- monoclinic AgAl₃Au₂La₁₂Zn₆ in C2, no. 5: r²SCAN average distance between Ag and its 8 nearest neighbours 3.293 Å, average distance between Au and its 8 nearest neighbours 3.242 Å
- orthorhombic AgCa₄Co₂Cu₃O₄S₄ in C222, no. 21: GGA-PBEsol average distance between Ag and its 8 nearest neighbours 2.595 Å
- orthorhombic Ag₅AuSn₂ in Amm2, no. 38: r²SCAN average distance between Ag and its 8 nearest neighbours 2.940 Å